Computed values

| crystal | space group | system | theory | remark | result |
|---|---|---|---|---|---|
| CuZnAsSe4 | I-4 | - | r2SCAN+rVV10 with independent particles and HSE06's gap, where absorption reaches 1 per μm | by direct transitions alone, 0.11 eV above the indirect gap | E(α = 1 μm⁻¹) 1.31 eV |
| Na3TlF6 | R3 | - | HSE | - | computed band gap Eg 5.47 eV |
| LiRaF3 | Pm-3m | - | HSE | - | computed Eg (direct) 9.10 eV |
| Se6Br2 | C2 | - | r2SCAN+rVV10 | - | Vzz(Br) 74.18 10²¹ V/m²; bromine quadrupole asymmetry parameter 0.19; ⁷⁹Br NQR frequency 278.6 MHz; ⁷⁹Br NQCC 553.7 MHz |
| LiLuHg6 | P-6m2 | - | PBEsol with the coupling to phonons | - | Sommerfeld constant γ 11.24 mJ/(mol K²) |
| orthorhombic LiSc₃C₄ | Immm | - | r²SCAN | - | current spin polarization P (majority minus minority) 0.0 % |
| orthorhombic KH₂Cl₃ | Imm2 | start: r²SCAN | G₀W₀@r2SCAN | - | minimum over k of Ec(k) − Ev(k) in r2SCAN-based G0W0 8.91 eV; direct QP gap minus fundamental QP gap (G_0W_0 from r2SCAN) 0.00 eV |
| cubic LiIrPtAl | F4̄3m | - | phonons alone in r2SCAN, at 300 K | - | r2SCAN electron mean free path at 300 K 43.6 nm |
| hexagonal RbKSe₂ | P6̄2m | - | r2SCAN+rVV10 | - | formation energy from the elements -1.11 eV per atom |
| NaAsF6 | R3 | - | HSE | - | computed band gap Eg 8.23 eV |
| monoclinic LiBS₄ | C2/c | - | the learned potential PET-MAD, at its own relaxed structure and not DFT's | - | MLIP-relaxed volume 18.82 A^3/atom; formation energy from a machine learning potential at its own optimized geometries -0.547 eV per atom; MLIP energy above competing phases (MLIP-relaxed structures) 78 meV per atom |
| KSCN | Ima2 | - | GGA-PBEsol | - | maximum longitudinal piezoelectric constant e33 0.30 C/m2; hydrostatic piezoelectric coefficient dh 7.6 pC/N; minimum principal converse piezoelectric coefficient d with the field along the polar axis -4.5 pC/N; maximum effective transverse piezoelectric coefficient e31,f 0.40 C/m2 |
| tetragonal LiScSi | P4/nmm | - | r²SCAN | - | crystallographic density Dx 2.51 g/cc; signed distance to the hull of all other phases (positive above) 50 meV per atom; cohesive energy 3.98 eV per atom; DOS at EF 0.31 per eV per atom |
| TlTeO2F | Cm | - | r²SCAN | - | ε∞ (r2SCAN) 4.07 |
| BeHfSe3 | Cmc21 | - | rev-vdW-DF2 | - | net magnetization 0.00 Bohr magnetons per atom |
| rhombohedral NaCaI₃ | R3c | - | G0W0 with spin-orbit coupling | - | computed band gap Eg 6.04 eV |
| tetragonal Ba₂TaO₃N | I4mm | - | r2SCAN+rVV10 | - | computed band gap Eg 1.43 eV |
| orthorhombic PtGeS | Pca2₁ | - | GGA-PBEsol | - | PBEsol-BTE average phonon linewidth normalized by frequency at 300 K 0.2 %; smallest eigenvalue of κ_lat (PBEsol, phonon BTE, T = 300 K) 23.73 W/m·K; PBEsol-BTE phonon thermal conductivity anisotropy factor (maximum/minimum) at T = 300 K 1.22; largest principal value of the PBEsol BTE lattice thermal conductivity tensor at 300 K 28.94 W/m·K; MFP above which phonons contribute half of κL at 300 K from the Boltzmann transport equation with PBEsol 161.6 nm; directionally averaged isotopically pure lattice thermal conductivity κ_lat at 300 K from the Boltzmann transport equation with the PBEsol functional 27.74 W/m·K |
| orthorhombic LuNiSn₄ | Cmcm | - | r2SCAN, from the optical spectrum | - | intraband plasma frequency 4.31 eV |
| AcBiO2Se | Cm | - | r2SCANh | - | net magnetization 0.00 Bohr magnetons per atom |
| orthorhombic BaRhSi | Pnma | - | r²SCAN | - | crystallographic density Dx 5.39 g/cc; signed distance to the hull of all other phases (positive above) 172 meV per atom; cohesive energy 4.73 eV per atom; DOS at EF 0.65 per eV per atom |
| tetragonal Pt₄Cu₄Zn | I4/mmm | - | r²SCAN | - | formation energy from the elements -0.18 eV per atom |
| tetragonal Sr₂InGe₂ | P4/mbm | - | isotropic Eliashberg theory in PBEsol | - | isotropic Eliashberg Tc 4.2 K |
| hexagonal HoGa₂ | P6/mmm | - | r²SCAN | - | crystallographic density Dx 8.25 g/cc; signed distance to the hull of all other phases (positive above) -67 meV per atom; DOS at EF 0.35 per eV per atom |